{"compound": "[Ga(C2H3N3)(OH)(H2O)4]2+ cation in aqueous media", "system": "octahedral, singlet, ligand bound by 1 ring N, protonated at ring N; ligand, in any protonation state: 1,2,3-triazole", "method": "ωB97M-V/SMD//B3LYP-D4 with no outer waters", "Ga–ligand Wiberg bond order (ring N donor)": 0.43, "Wiberg bond order of the Ga–hydroxide bond": 0.68, "lowest Ga–H2O bond order (Wiberg)": 0.35, "Ga–H₂O Wiberg bond order (highest value)": 0.36}
{"compound": "[Ga(CH3N5)2(OH)2(H2O)2]⁺ cation in water", "system": "octahedral, singlet, ligand bound by 2 ring N, protonated at ring N ×2; ligand, in any protonation state: 5-aminotetrazolate", "method": "ωB97M-V/SMD//B3LYP-D4 with no outer waters", "Ga–ligand Wiberg bond order (ring N donor)": 0.41, "Wiberg bond order of the Ga–hydroxide bond": 0.59, "Wiberg bond order between Ga and coordinated water": 0.29}